First-principles data

crystal; system; theory; remark; apparent activation energy relative to the gas-phase reactant [eV]
bond-breaking step MoOCl4* → MoOCl3* + Cl* on chlorine-precovered molybdenum (110), 8.0 Cl nm⁻²; 1.12 nm² cell; RPBE//rev-vdW-DF2; "the layer rearranges into a higher form than its reference, and a lower one may exist; any barrier to entering the layer is left out; only an estimate, as no saddle converged; the top lies below the separated reactants or products"; -0.09
the reaction SiH3OC(CH3)(CHC(CH3)(O))* → acac* + SiH3* on Ru(10-15); acac: acetylacetonate; r2SCAN+rVV10//rev-vdW-DF2; "the same calculation in rev-vdW-DF2 missed its lab check; it probably has a faster way to split; only an estimate, as no saddle converged; a reactant or product has no intact minimum"; -2.54
reaction RhCp(CO)2* → Rh(cyclo[CCHCHCHCH])(CO)2* + H* on Rh(211); -; RPBE//rev-vdW-DF2; "the barrier may be too low, as DFT didn't follow the whole path; it probably has a faster way to split"; -1.98